Simulation summary

compound & system & functional & remark & result \\
\hline
amorphous Ga$_{2}$O$_{3}$ (a-Ga$_{2}$O$_{3}$) & O atom (neighbours Ga at 1.82 Å (which has 4 O), Ga at 1.86 Å (5 O), Ga at 2.16 Å (5 O)), defect-free cell from quench 6, reconstructed into a lower-energy geometry, 1 eV spectral smearing, energy scale anchored to the experimental peak of ZnO & LAK with a full core hole on r2SCAN geometries & not checked against measurements; a learned potential made the glass & peak absorption cross section at the oxygen K edge (1st peak out of 3) 0.93 Mb; σ$_{peak}$ (O K-edge, 2nd of 3 peaks) 0.91 Mb; photoabsorption cross-section σ at the 3rd of 3 O K-edge peaks 0.72 Mb \\
amorphous In-Ga oxide (In:Ga = 1:5) & O atom (neighbours Ga at 1.81 Å (which has 4 O), Ga at 1.82 Å (4 O)), defect-free, quenched sample 8, 1 eV broadening, energy scale calibrated to ZnO's measured peak & r2SCAN with a full core hole & not checked against measurements; a learned potential made the glass & peak absorption cross section at the oxygen K edge (1st peak out of 4) 1.03 Mb; σ$_{peak}$ (O K-edge, 2nd of 4 peaks) 0.76 Mb; photoabsorption cross-section σ at the 3rd of 4 O K-edge peaks 0.54 Mb; O K-edge absorption cross section at the 4th of 4 peaks 0.51 Mb \\
amorphous InGaZnO4 (cooled at 3 K/ps) & O atom (neighbours Ga at 1.91 Å (which has 5 O), In at 2.07 Å (5 O), In at 2.12 Å (5 O); 2.42 Å from the defect) at an O vacancy (charge +2; the missing O was bonded to 3 In and 1 Zn; nearest metals In at 2.2 Å, In at 2.3 Å, In at 2.6 Å, Zn at 2.7 Å and Ga at 3.1 Å), 1 eV broadening, energy scale calibrated to ZnO's measured peak & LAK with a full core hole on r2SCAN geometries & not checked against measurements; a learned potential made the glass & peak absorption cross section at the oxygen K edge (1st peak out of 5) 0.79 Mb; σ$_{peak}$ (O K-edge, 2nd of 5 peaks) 0.78 Mb; photoabsorption cross-section σ at the 3rd of 5 O K-edge peaks 0.76 Mb; O K-edge absorption cross section at the 4th of 5 peaks 0.75 Mb; O K-edge absorption cross section at the 5th of 5 peaks 0.37 Mb \\
amorphous Ga-Zn oxide (Ga:Zn = 1:5) & O atom (neighbours Ga at 1.81 Å (which has 4 O), Zn at 1.90 Å (4 O), Zn at 1.92 Å (4 O)), defect-free, quenched sample 6, 1 eV broadening, energy scale calibrated to ZnO's measured peak & r2SCAN with a full core hole & not checked against measurements; a learned potential made the glass & peak absorption cross section at the oxygen K edge (1st peak out of 3) 1.07 Mb; σ$_{peak}$ (O K-edge, 2nd of 3 peaks) 1.06 Mb; photoabsorption cross-section σ at the 3rd of 3 O K-edge peaks 0.43 Mb \\
amorphous In-Ga-Zn oxide (In:Ga:Zn = 1:3:2) & O atom (neighbours Ga at 1.89 Å (which has 4 O), Zn at 1.93 Å (3 O), Ga at 1.96 Å (5 O); 2.99 Å from the defect) at an O vacancy (charge 0; the missing O was bonded to 2 Ga and 1 Zn; nearest metals Ga at 1.5 Å, Ga at 1.6 Å, Zn at 1.9 Å, Ga at 3.5 Å and Zn at 3.5 Å), 1 eV broadening, energy scale calibrated to ZnO's measured peak & r2SCAN with half a core hole & not checked against measurements; a learned potential made the glass & peak absorption cross section at the oxygen K edge (1st peak out of 5) 0.35 Mb; σ$_{peak}$ (O K-edge, 2nd of 5 peaks) 1.18 Mb; photoabsorption cross-section σ at the 3rd of 5 O K-edge peaks 1.27 Mb; O K-edge absorption cross section at the 4th of 5 peaks 0.95 Mb; O K-edge absorption cross section at the 5th of 5 peaks 0.51 Mb \\
amorphous In-Ga-Zn oxide (In:Ga:Zn = 2:1:3) & O atom (neighbours Zn at 1.93 Å (which has 5 O), Zn at 2.02 Å (4 O), Zn at 2.09 Å (5 O), In at 2.17 Å (6 O)), defect-free, quenched sample 4, 1 eV broadening, energy scale calibrated to ZnO's measured peak & LAK with a full core hole on r2SCAN geometries & not checked against measurements; a learned potential made the glass & peak absorption cross section at the oxygen K edge (1st peak out of 3) 1.00 Mb; σ$_{peak}$ (O K-edge, 2nd of 3 peaks) 1.09 Mb; photoabsorption cross-section σ at the 3rd of 3 O K-edge peaks 0.36 Mb \\
amorphous In-Zn oxide (In:Zn = 1:2) & O atom (neighbours Zn at 1.93 Å (which has 4 O), Zn at 2.01 Å (5 O), Zn at 2.10 Å (4 O), In at 2.14 Å (5 O); 2.03 Å from the defect) at an O vacancy (charge +2; the missing O was bonded to 2 In and 2 Zn; nearest metals In at 2.4 Å, In at 2.4 Å, Zn at 2.5 Å, Zn at 2.5 Å and Zn at 2.8 Å), 1 eV broadening, energy scale calibrated to ZnO's measured peak & LAK with a full core hole on r2SCAN geometries & not checked against measurements; a learned potential made the glass; includes a lasting rearrangement of the glass & peak absorption cross section at the oxygen K edge (1st peak out of 2) 1.06 Mb; σ$_{peak}$ (O K-edge, 2nd of 2 peaks) 0.95 Mb \\
amorphous In-Ga-Zn oxide (In:Ga:Zn = 1:4:1) & O atom (neighbours Ga at 1.84 Å (which has 4 O), Zn at 1.98 Å (4 O), Zn at 2.09 Å (4 O), Zn at 2.16 Å (4 O)), defect-free, quenched sample 8, 1 eV broadening, energy scale calibrated to ZnO's measured peak & r2SCAN with a full core hole & not checked against measurements; a learned potential made the glass & peak absorption cross section at the oxygen K edge (1st peak out of 3) 1.15 Mb; σ$_{peak}$ (O K-edge, 2nd of 3 peaks) 0.94 Mb; photoabsorption cross-section σ at the 3rd of 3 O K-edge peaks 0.34 Mb \\
amorphous In-Ga-O with In:Ga = 1:1 & O atom (neighbours Ga at 1.90 Å (which has 5 O), In at 2.13 Å (5 O), In at 2.14 Å (6 O), In at 2.38 Å (7 O)), quenched sample no. 8, free of defects, convolved with a 1 eV broadening function, energies calibrated on the observed peak of ZnO & r2SCAN with a full core hole & not checked against measurements; a learned potential made the glass & peak absorption cross section at the oxygen K edge (1st peak out of 2) 1.13 Mb; σ$_{peak}$ (O K-edge, 2nd of 2 peaks) 0.85 Mb \\
In-Ga-Zn oxide (amorphous, 5:1:6 metal atomic ratio) & O atom (neighbours Zn at 1.91 Å (which has 4 O), In at 2.06 Å (5 O), In at 2.16 Å (6 O)), quenched sample no. 7, free of defects, convolved with a 1 eV broadening function, energies calibrated on the observed peak of ZnO & r2SCAN with a full core hole & not checked against measurements; a learned potential made the glass & peak absorption cross section at the oxygen K edge (1st peak out of 2) 1.11 Mb; σ$_{peak}$ (O K-edge, 2nd of 2 peaks) 0.70 Mb \\
In-Ga-Zn oxide (amorphous, 1:1:2 metal atomic ratio) & O atom (neighbours Zn at 1.98 Å (which has 4 O), Zn at 1.99 Å (4 O), In at 2.18 Å (6 O), In at 2.18 Å (6 O)), quenched sample no. 8, free of defects, convolved with a 1 eV broadening function, energies calibrated on the observed peak of ZnO & r2SCAN with a full core hole & not checked against measurements; a learned potential made the glass & peak absorption cross section at the oxygen K edge (1st peak out of 2) 1.03 Mb; σ$_{peak}$ (O K-edge, 2nd of 2 peaks) 0.85 Mb \\
amorphous In-Ga-Zn oxide (In:Ga:Zn = 3:1:1) & O atom (neighbours Ga at 1.89 Å (which has 4 O), Zn at 2.03 Å (4 O), In at 2.23 Å (5 O), In at 2.39 Å (6 O)), defect-free, quenched sample 5, 1 eV broadening, energy scale calibrated to ZnO's measured peak & r2SCAN with half a core hole & not checked against measurements; a learned potential made the glass & peak absorption cross section at the oxygen K edge (1st peak out of 3) 0.94 Mb; σ$_{peak}$ (O K-edge, 2nd of 3 peaks) 0.93 Mb; photoabsorption cross-section σ at the 3rd of 3 O K-edge peaks 0.72 Mb \\
amorphous In-Ga-O with In:Ga = 1:2 & O atom (neighbours Ga at 1.86 Å (which has 4 O), Ga at 1.95 Å (5 O), In at 2.13 Å (6 O)), quenched sample no. 3, free of defects, convolved with a 1 eV broadening function, energies calibrated on the observed peak of ZnO & LAK with a full core hole on r2SCAN geometries & not checked against measurements; a learned potential made the glass & peak absorption cross section at the oxygen K edge (1st peak out of 5) 1.06 Mb; σ$_{peak}$ (O K-edge, 2nd of 5 peaks) 0.61 Mb; photoabsorption cross-section σ at the 3rd of 5 O K-edge peaks 0.80 Mb; O K-edge absorption cross section at the 4th of 5 peaks 0.45 Mb; O K-edge absorption cross section at the 5th of 5 peaks 0.46 Mb \\
amorphous Ga-Zn-O with Ga:Zn = 5:1 & O atom (neighbours Ga at 1.86 Å (which has 4 O), Ga at 1.86 Å (4 O), Ga at 1.95 Å (5 O)), defect-free cell from quench 4, reconstructed into a lower-energy geometry, 1 eV spectral smearing, energy scale anchored to the experimental peak of ZnO & LAK with a full core hole on r2SCAN geometries & not checked against measurements; a learned potential made the glass & peak absorption cross section at the oxygen K edge (1st peak out of 5) 1.06 Mb; σ$_{peak}$ (O K-edge, 2nd of 5 peaks) 0.91 Mb; photoabsorption cross-section σ at the 3rd of 5 O K-edge peaks 0.91 Mb; O K-edge absorption cross section at the 4th of 5 peaks 0.40 Mb; O K-edge absorption cross section at the 5th of 5 peaks 0.41 Mb \\
amorphous In-Ga-Zn oxide (In:Ga:Zn = 3:2:1) & O atom (neighbours In at 2.09 Å (which has 6 O), In at 2.12 Å (6 O), In at 2.32 Å (6 O), In at 2.33 Å (5 O)), defect-free, quenched sample 8, 1 eV broadening, energy scale calibrated to ZnO's measured peak & r2SCAN with a full core hole & not checked against measurements; a learned potential made the glass & peak absorption cross section at the oxygen K edge (1st peak out of 3) 1.07 Mb; σ$_{peak}$ (O K-edge, 2nd of 3 peaks) 0.78 Mb; photoabsorption cross-section σ at the 3rd of 3 O K-edge peaks 0.35 Mb \\
amorphous Ga-Zn-O with Ga:Zn = 1:2 & O atom (of a hydroxyl; neighbours Ga at 1.88 Å (which has 4 O), Zn at 1.98 Å (4 O), Zn at 2.24 Å (5 O); H at 1.003 Å; 1.0 Å from the defect) at interstitial H (charge +1; as a hydroxyl; nearest metals Ga at 2.4 Å, Zn at 2.5 Å, Zn at 2.5 Å, Zn at 2.6 Å and Zn at 2.8 Å), broadening of 1 eV, energy axis shifted so the ZnO peak matches experiment & r2SCAN with half a core hole & not checked against measurements; a learned potential made the glass; includes a lasting rearrangement of the glass & peak absorption cross section at the oxygen K edge (1st peak out of 2) 0.97 Mb; σ$_{peak}$ (O K-edge, 2nd of 2 peaks) 1.74 Mb \\
amorphous In-Zn oxide (In:Zn = 2:1) & O atom (neighbours In at 2.08 Å (which has 4 O), In at 2.22 Å (6 O), In at 2.25 Å (6 O), In at 2.31 Å (5 O)), defect-free, quenched sample 8, 1 eV broadening, energy scale calibrated to ZnO's measured peak & r2SCAN with a full core hole & not checked against measurements; a learned potential made the glass & peak absorption cross section at the oxygen K edge (1st peak out of 3) 1.00 Mb; σ$_{peak}$ (O K-edge, 2nd of 3 peaks) 0.78 Mb; photoabsorption cross-section σ at the 3rd of 3 O K-edge peaks 0.41 Mb \\
amorphous In-Zn-O with In:Zn = 1:5 & O atom (neighbours Zn at 1.96 Å (which has 4 O), Zn at 2.01 Å (4 O), Zn at 2.06 Å (4 O), Zn at 2.08 Å (5 O)), quenched sample no. 3, free of defects, convolved with a 1 eV broadening function, energies calibrated on the observed peak of ZnO & r2SCAN with a full core hole & not checked against measurements; a learned potential made the glass & peak absorption cross section at the oxygen K edge (1st peak out of 3) 1.32 Mb; σ$_{peak}$ (O K-edge, 2nd of 3 peaks) 0.76 Mb; photoabsorption cross-section σ at the 3rd of 3 O K-edge peaks 0.48 Mb \\
amorphous In-Zn-O with In:Zn = 1:3 & O atom (neighbours Zn at 2.01 Å (which has 4 O), Zn at 2.01 Å (5 O), In at 2.09 Å (5 O), Zn at 2.10 Å (4 O)), quenched sample no. 6, free of defects, convolved with a 1 eV broadening function, energies calibrated on the observed peak of ZnO & r2SCAN with a full core hole & not checked against measurements; a learned potential made the glass & peak absorption cross section at the oxygen K edge (1st peak out of 4) 1.09 Mb; σ$_{peak}$ (O K-edge, 2nd of 4 peaks) 0.71 Mb; photoabsorption cross-section σ at the 3rd of 4 O K-edge peaks 0.50 Mb; O K-edge absorption cross section at the 4th of 4 peaks 0.47 Mb \\
In-Ga-Zn oxide (amorphous, 3:1:2 metal atomic ratio) & O atom (neighbours Ga at 1.92 Å (which has 5 O), Zn at 2.07 Å (4 O), In at 2.12 Å (4 O), Zn at 2.25 Å (5 O); 3.31 Å from the defect) at an O vacancy (charge 0; the missing O was bonded to 3 In; nearest metals In at 1.9 Å, In at 1.9 Å, In at 2.3 Å, Zn at 3.5 Å and Zn at 3.5 Å), broadening of 1 eV, energy axis shifted so the ZnO peak matches experiment & r2SCAN with half a core hole & not checked against measurements; a learned potential made the glass & peak absorption cross section at the oxygen K edge (1st peak out of 4) 0.41 Mb; σ$_{peak}$ (O K-edge, 2nd of 4 peaks) 1.43 Mb; photoabsorption cross-section σ at the 3rd of 4 O K-edge peaks 0.88 Mb; O K-edge absorption cross section at the 4th of 4 peaks 0.37 Mb \\
amorphous Ga-Zn-O with Ga:Zn = 2:1 & mean spectrum of 8 random O atoms, quenched sample no. 5, free of defects, convolved with a 1 eV broadening function, energies calibrated on the observed peak of ZnO & r2SCAN with half a core hole & not checked against measurements; a learned potential made the glass & oxygen K-shell absorption cross-section σ at the spectrum's only peak 1.24 Mb \\
In-Ga-Zn oxide (amorphous, 4:2:3 metal atomic ratio) & O atom (neighbours Zn at 1.95 Å (which has 4 O), Ga at 1.97 Å (5 O), In at 2.07 Å (5 O)), quenched sample no. 6, free of defects, convolved with a 1 eV broadening function, energies calibrated on the observed peak of ZnO & LAK with a full core hole on r2SCAN geometries & not checked against measurements; a learned potential made the glass & peak absorption cross section at the oxygen K edge (1st peak out of 5) 0.78 Mb; σ$_{peak}$ (O K-edge, 2nd of 5 peaks) 0.81 Mb; photoabsorption cross-section σ at the 3rd of 5 O K-edge peaks 0.58 Mb; O K-edge absorption cross section at the 4th of 5 peaks 0.80 Mb; O K-edge absorption cross section at the 5th of 5 peaks 0.36 Mb \\
amorphous In-Ga-Zn oxide (In:Ga:Zn = 10:1:1) & O atom (neighbours Zn at 2.12 Å (which has 4 O), In at 2.15 Å (5 O), In at 2.15 Å (6 O), In at 2.18 Å (5 O)), defect-free, quenched sample 7, 1 eV broadening, energy scale calibrated to ZnO's measured peak & LAK with a full core hole on r2SCAN geometries & not checked against measurements; a learned potential made the glass & peak absorption cross section at the oxygen K edge (1st peak out of 3) 1.05 Mb; σ$_{peak}$ (O K-edge, 2nd of 3 peaks) 0.84 Mb; photoabsorption cross-section σ at the 3rd of 3 O K-edge peaks 0.45 Mb \\
amorphous In-Ga oxide (In:Ga = 3:1) & O atom (neighbours Ga at 1.84 Å (which has 4 O), In at 2.09 Å (5 O), In at 2.30 Å (6 O)), defect-free, quenched sample 8, 1 eV broadening, energy scale calibrated to ZnO's measured peak & LAK with a full core hole on r2SCAN geometries & not checked against measurements; a learned potential made the glass & peak absorption cross section at the oxygen K edge (1st peak out of 3) 0.83 Mb; σ$_{peak}$ (O K-edge, 2nd of 3 peaks) 0.86 Mb; photoabsorption cross-section σ at the 3rd of 3 O K-edge peaks 0.61 Mb \\